DFT results

[optB88-vdW//rev-vdW-DF2] reaction Al(N(CH3)2)2I* → Al(N(CH3)2)I* + N(CH3)2* on Al-terminated θ-CuAl2(001) (remark: this method puts whole depositions too far uphill): reaction energy relative to isolated adsorbed species, without coadsorbate interactions = 0.21 eV
[RPBE//rev-vdW-DF2] the reaction WOF3* → WOF2* + F* on Si-terminated tetragonal WSi2(112) (remark: this method puts whole depositions too far uphill): reaction energy relative to isolated adsorbed species, without coadsorbate interactions = -0.44 eV
[RPBE//rev-vdW-DF2] MoO(C2H5)F3* dissociation into MoOF3* and C2H5* on Mo(110) (remark: this method puts whole depositions too far uphill): reaction energy relative to isolated adsorbed species, without coadsorbate interactions = -0.77 eV
[optB88-vdW//rev-vdW-DF2] release of N,N'-dimethylacetamidinate from adsorbed Al(Me-amd)(C2H5)2 as Me-amd*, leaving Al(C2H5)2*, on Al/Ni-terminated NiAl(110), Me-amd: N,N'-dimethylacetamidinate (remark: this method puts whole depositions too far uphill): reaction energy relative to isolated adsorbed species, without coadsorbate interactions = 0.15 eV
[rev-vdW-DF2//r2SCAN+rVV10] bare monoclinic HfO2(-111), etch step HCl(g) → Cl (on 1 Hf) + H (on 1 O) (HCl splitting its H-Cl bond, starting over Hf and O), 1.31 nm² cell (remark: not checked against measurements): reaction energy relative to the separated reactants = -1.88 eV
[optB88-vdW//rev-vdW-DF2] reaction Ti(HN(CH3)2)N* → TiN* + HN(CH3)2* on N/Ti-terminated TiN(100) (remark: this method puts whole depositions too far uphill): reaction energy relative to isolated adsorbed species, without coadsorbate interactions = 0.32 eV
[rev-vdW-DF2] elementary step BHF* + * → BF* + H* on Ir(111) (remark: not checked against measurements): reaction energy relative to isolated adsorbed species, without coadsorbate interactions = -1.43 eV
[optB88-vdW//rev-vdW-DF2] the reaction P2* → 2 P* on Al-terminated Al3Ti(110) (remark: not checked against measurements): reaction energy relative to isolated adsorbed species, without coadsorbate interactions = 0.04 eV
[r2SCAN+rVV10//rev-vdW-DF2] MoO2(NH)Br(a) + H(a) → MoO2(NH)(a) + HBr(a) step on a β-Mo2N(001) slab with both Mo and N in the terminating layer (remark: this method puts whole depositions too far uphill; the program warned about an electronic state): reaction energy relative to isolated adsorbed species, without coadsorbate interactions = 2.34 eV
[optB88-vdW//r2SCAN+rVV10] bare Ru(0001), reaction [C2H3O2]* + AlMe3 → Me* + [C2H3O2]AlMe2* (AlMe3 = trimethylaluminium) at a full inhibitor layer of acetic acid (bound by AcOH → C2H3O2* + ½ H2; 7.6 per nm²), 1.57 nm² cell (remark: not checked against measurements; a chelated product may be lower): energy of the adsorbed products relative to the separated reactants = -0.80 eV
[rev-vdW-DF2] reaction PH2(a) → PH(a) + H(a) on δ-Ni2Si(100), Ni termination, b < a < c axis convention (remark: not checked against measurements): reaction energy relative to isolated adsorbed species, without coadsorbate interactions = 0.12 eV
[RPBE//rev-vdW-DF2] reaction Rh(CH3C(O)CHC(CH2)O)(CO)2* → Rh(CO)2* + CH3C(O)CHC(CH2)O* on Si-terminated MnP-type RhSi(011) (axes b < a < c) (remark: this method puts whole depositions too far uphill): reaction energy relative to isolated adsorbed species, without coadsorbate interactions = -0.77 eV
[r2SCAN+rVV10//rev-vdW-DF2] HF* dissociation to F* and H* on the Al/Ir-terminated IrAl(110) surface (remark: not checked against measurements): reaction energy relative to isolated adsorbed species, without coadsorbate interactions = -1.03 eV
[optB88-vdW//rev-vdW-DF2] reaction Rh(hfac)(CO)2* → Rh(hfac)(CO)* + CO* on Rh(211), hfac: hexafluoroacetylacetonate (remark: this method puts whole depositions too far uphill): reaction energy relative to isolated adsorbed species, without coadsorbate interactions = -0.47 eV
[r2SCAN+rVV10//rev-vdW-DF2] reaction Al(CH3)2* + RhCl(CO)2* → Al(CH3)2Cl* + Rh(CO)2* on the Al/Rh-terminated RhAl(110) surface (remark: this method puts whole depositions too far uphill): reaction energy relative to isolated adsorbed species, without coadsorbate interactions = -0.76 eV
[ωB97M-V//r2SCAN+rVV10] hydrogen-covered Si(001)-(2×1) surface, apart from the reaction site, with one tin atom in the nearest equivalent top-layer site that has no bond to the reaction site, reaction Cl* + H* → HCl(g) (recombinative desorption) at neighbouring atoms of two dimers in one row (Si-Cl and Si-H), surface supercell of 2.36 nm² (remark: not checked against measurements): reaction energy ΔE_r to the isolated products = 3.54 eV
[r2SCAN+rVV10] low-k organosilicate glass (SiCOH) with a 1:1 CH3:Si ratio (Si22C22O33H66 supercell), reaction Si-CH3 + NH3 → Si-NH2 + CH4 of one molecule with one Si-CH3 bond, one typical bond, r = 1.83 Å, θ(Si–C–X) = 110°/111°/111°, nearest neighbors of attacked Si: 3 O and 1 C, of leaving C: 3 H and 1 Si (remark: this method missed its lab check on reaction energies; the glass is a bond-switching model; the molecule splits at another bond first): final-state energy relative to the free reactant molecule and pristine glass (by-product in the gas phase, negative if exoergic) = -0.70 eV
[rev-vdW-DF2//r2SCAN+rVV10] amorphous SiO2 with 4.1 OH per nm², reaction O-H* + Zr(NMe2)4 → O-Zr(NMe2)3* + HNMe2 (with further changes of bonds; Zr(NMe2)4 = tetrakis(dimethylamido)zirconium), 1.45 nm² cell (remark: not checked against measurements; one patch of a glass that a learned potential made; other bonds change too; the slab has a lower form): energy of the adsorbed products relative to the separated reactants = -3.14 eV, reaction energy to the fully separated products, referenced to the separated reactants = -1.97 eV, reaction energy for desorption of the gaseous product = 1.17 eV
[RPBE//rev-vdW-DF2] the reaction CH* → C* + H* on Si-terminated C54-TiSi2(111) (remark: not checked against measurements; the surface itself rearranges): reaction energy relative to isolated adsorbed species, without coadsorbate interactions = 0.24 eV
[r2SCAN+rVV10] β-Si3N4(0001) with mixed OH/NH termination (6.0 and 6.0 groups per nm², respectively), reaction O-H* + Hf(NEtMe)4 → O-Hf(NEtMe)3* + HNEtMe (Hf(NEtMe)4 = tetrakis(ethylmethylamido)hafnium), supercell area of 1.50 nm² (remark: not checked against measurements; the slab has a lower form): energy of the adsorbed products relative to the separated reactants = -1.82 eV, reaction energy to the fully separated products, referenced to the separated reactants = -1.63 eV, reaction energy for desorption of the gaseous product = 0.19 eV
[r2SCAN+rVV10] clean W(110) surface, reaction AlMe2(OiPr) → AlC4H10O* + CH3* (AlMe2(OiPr) = isopropoxodimethylaluminium) at a full inhibitor layer of aniline (bound by aniline → C6H6N* + ½ H2; 2.0 per nm²), less one molecule per cell,, supercell area of 1.48 nm² (remark: not checked against measurements): energy of the adsorbed products relative to the separated reactants = -3.16 eV
[HSE06-D3(BJ)//r2SCAN+rVV10] amorphous Al2O3 surface with an OH density of 7.2 nm⁻², reaction [C5H7O2]* + MoOCl4 → Cl* + [C5H7O2]MoOCl3* at a full inhibitor layer of acetylacetone (enol) (bound by Hacac + OH* → C5H7O2* + H2O; 3.6 per nm²), supercell area of 1.11 nm² (remark: not checked against measurements; a product has no bond to the surface, and might desorb; one patch of a glass that a learned potential made; the slab has a lower form): energy of the adsorbed products relative to the separated reactants = -1.30 eV
[rev-vdW-DF2//r2SCAN+rVV10] clean Cu(111) surface, reaction SiH3(nBu) → C4H11Si* + H* (by C-H scission; SiH3(nBu) = butylsilane), supercell area of 0.88 nm² (remark: not checked against measurements): adsorbed-product state energy with respect to the isolated reactants (with annealing of the surface) = 0.18 eV
[RPBE//rev-vdW-DF2] decomposition of Mo(N(CH3)2)4* to Mo(N(CH3)2)3* and N(CH3)2* on the silicon-terminated (110) surface of Mo3Si (remark: this method puts whole depositions too far uphill; an adsorbed state has a lower form, perhaps behind a barrier): reaction energy relative to isolated adsorbed species, without coadsorbate interactions = -1.55 eV
[RPBE//r2SCAN+rVV10] LaF3(0001), ligand transfer F* + Hacac → acac* + HF, which hands acac to a top La atom (originally bonded to 9 F), 1.33 nm² cell (remark: not checked against measurements; other bonds change too; the product has a lower form): energy of the separated products relative to the separated reactants = 1.32 eV, desorption energy of the gaseous reaction product = 0.78 eV
[r2SCAN+rVV10//rev-vdW-DF2] CCCCC* ⟶ CCC* + C2* dissociation on the mixed Ru/Si-terminated (110) facet of RuSi (CsCl type) (remark: not checked against measurements): reaction energy relative to isolated adsorbed species, without coadsorbate interactions = 0.29 eV
[r2SCAN+rVV10//rev-vdW-DF2] reaction CH2CHCH* + O* → CHCHCH* + OH* on the Ni(111) surface (remark: not checked against measurements): reaction energy relative to isolated adsorbed species, without coadsorbate interactions = -0.03 eV
[optB88-vdW//rev-vdW-DF2] reaction Ta((CH3)3CN)(N(CH3)2)(NH3)* → Ta((CH3)3CN)(HN(CH3)2)(NH2)* on N-terminated ε-TaN(10-11) (remark: this method puts whole depositions too far uphill): reaction energy relative to isolated adsorbed species, without coadsorbate interactions = -0.15 eV
[r2SCAN+rVV10//rev-vdW-DF2] dissociation of adsorbed CHNH into adsorbed HCN and H on the Al/Sc-terminated Al3Sc(111) surface (remark: not checked against measurements): reaction energy relative to isolated adsorbed species, without coadsorbate interactions = 0.12 eV
[r2SCAN+rVV10//rev-vdW-DF2] reaction Al(Me-amd)(CH3)* → Al(CH3)* + Me-amd* on Al-terminated RuAl(100), Me-amd: N,N'-dimethylacetamidinate (remark: this method puts whole depositions too far uphill): reaction energy relative to isolated adsorbed species, without coadsorbate interactions = 0.38 eV
[r2SCAN+rVV10] Cu2O(100) with a bridging OH density of 5.6 nm⁻², as a model of the native oxide on Cu, reaction O-H* + Ru(EtCp)(dmpd) → O-Ru(dmpd)* + EtCpH (Ru(EtCp)(dmpd) = (2,4-dimethylpentadienyl)(ethylcyclopentadienyl)ruthenium), supercell area of 1.43 nm² (remark: not checked against measurements): energy of the adsorbed products relative to the separated reactants = 0.02 eV, reaction energy to the fully separated products, referenced to the separated reactants = 1.41 eV, ΔE_r for non-interacting reactants going to non-interacting products, with the surface annealed = 0.99 eV, reaction energy for desorption of the gaseous product = 1.39 eV
[RPBE//r2SCAN+rVV10] hydroxylated wurtzite ZnO(0001), with 5.6 bridging OH per nm², etch step *Zn + *OH + HCl(g) → *Zn-Cl + H2O(g) (HCl turning OH into H2O), cell area 1.08 nm² (remark: not checked against measurements; the polar slab has an unscreened field): energy of the separated products relative to the separated reactants = -0.92 eV, minimum ΔE_rxn over the sites sampled (separated reactants → separated products) = -1.12 eV, energy change from the separated reactants to the products as adsorbed, desorption not included = -1.57 eV, desorption energy of the gaseous reaction product = 0.65 eV